Computed values

formula  case  method  remark  distance from the attacked Si to the leaving O [Å]  distance from the attacked Si to the molecule's F [Å]  distance from the molecule's F to the transferred H [Å]  distance from the leaving O to the transferred H [Å]
methyl-terminated OSG (SiCOH) with Me/Si = 1.0 (Si$_{22}$C$_{22}$O$_{33}$H$_{66}$ cell)  reaction Si-O + HF → Si-F + H-O of one molecule with one Si-O bond, initial state with the molecule beside one typical 1.62 Å bond, which joins the target Si (neighbors: 3 O, 1 C) to the leaving O (neighbors: 2 Si, bond angle 150°)  r2SCAN+rVV10  the glass is a bond-switching model  1.62  3.27  0.97  2.90